alpha-SnF2 (C2/c): theory against experiment

Density: calculated: r²SCAN 4.93 g/cm³; r2SCAN+rVV10 5.2 g/cm³ | measured: 4.85 g/cm³ (293 K); 4.87 g/cm³ (monoclinic, 293 K)
Cohesive energy: calculated: r²SCAN 4.07 eV/atom; r2SCAN+rVV10 4.15 eV/atom | measured: 3.81 eV per atom (heats of formation)
Debye temperature: calculated: r²SCAN 206 K | measured: 198.4 K (monoclinic, single crystal, 293 K, from elastic constants, from Hill average velocities)